* clean Cu(111), ordered monolayer of the thiol C12H26S (R-SH → RS* + ½ H2, R = dodecyl), molecular coverage 3.64 nm⁻², 1 per periodic cell: BEEF-vdW on rev-vdW-DF2 geometries (remark: not checked against measurements) φ (uncoated substrate) 4.99 eV
* clean Mo(110), ordered monolayer of the carboxylic acid C7H6O2 (R-COOH → RCOO* + ½ H2, R = phenyl), molecular coverage 4.77 nm⁻², 2 per periodic cell: rev-vdW-DF2 (remark: not checked against measurements) φ (uncoated substrate) 4.84 eV
* bare Ru(0001), ordered monolayer of the thiol C12H23F3S (R-SH → RS* + ½ H2, R = 12,12,12-trifluorododecyl), 3.97 molecules per nm², 1 per cell: optB88-vdW on rev-vdW-DF2 geometries (remark: not checked against measurements; noisy by about 0.05 eV) φ (uncoated substrate) 5.32 eV
* clean Ag(111), ordered monolayer of the thiol C4H10S (R-SH → RS* + ½ H2, R = butyl), molecular coverage 3.97 nm⁻², 2 per periodic cell: optB88-vdW on rev-vdW-DF2 geometries (remark: not checked against measurements; noisy by about 0.05 eV) φ (uncoated substrate) 4.81 eV
* bare Ta(110), ordered monolayer of the phosphonic acid C4H11O3P (R-PO(OH)2 → RPO3H* + ½ H2, R = butyl), 4.35 molecules per nm², 1 per cell: optB88-vdW on rev-vdW-DF2 geometries (remark: not checked against measurements; noisy by about 0.05 eV) φ (uncoated substrate) 4.99 eV
* clean W(110), ordered monolayer of the phosphonic acid C12H11O3P (R-PO(OH)2 → RPO3H* + ½ H2, R = biphenyl-4-yl), molecular coverage 4.04 nm⁻², 2 per periodic cell: optB88-vdW on rev-vdW-DF2 geometries (remark: not checked against measurements; noisy by about 0.05 eV) φ (uncoated substrate) 5.07 eV
* clean Co(0001), ordered monolayer of the alkyne C6H10 (R-C≡CH → RCC* + ½ H2, R = butyl), molecular coverage 3.81 nm⁻², 1 per periodic cell: optB88-vdW on rev-vdW-DF2 geometries (remark: not checked against measurements; noisy by about 0.05 eV) φ (uncoated substrate) 5.23 eV
* clean Au(111), ordered monolayer of the phosphonic acid C18H39O3P (R-PO(OH)2 → RPO3H* + ½ H2, R = octadecyl), molecular coverage 3.92 nm⁻², 2 per periodic cell: optB88-vdW on rev-vdW-DF2 geometries (remark: not checked against measurements; noisy by about 0.05 eV; without the herringbone reconstruction) φ (uncoated substrate) 5.51 eV
* pristine TiN(100), ordered monolayer of the thiol C4H10S (R-SH → RS* + ½ H2, R = butyl), molecular coverage 3.2 nm⁻², 2 per periodic cell: optB88-vdW on rev-vdW-DF2 geometries (remark: not checked against measurements; noisy by about 0.05 eV) φ (uncoated substrate) 3.19 eV
* bare Rh(111), ordered monolayer of the thiol C12H26S (R-SH → RS* + ½ H2, R = dodecyl), 5.36 molecules per nm², 1 per cell: optB88-vdW on rev-vdW-DF2 geometries (remark: not checked against measurements; noisy by about 0.05 eV) φ (uncoated substrate) 5.47 eV